First-principles data

r²SCAN + SOC gives free holes in ordered Mg$_{0.5}$Zn$_{0.5}$Se (P$\bar{4}$m2) a S (900 K, doping 1e+18 cm⁻³) of 722 μV K⁻¹, a S (900 K, doping 1e+19 cm⁻³) of 524 μV K⁻¹, a S (900 K, doping 1e+20 cm⁻³) of 330 μV K⁻¹ and a S (900 K, doping 1e+21 cm⁻³) of 160 μV K⁻¹.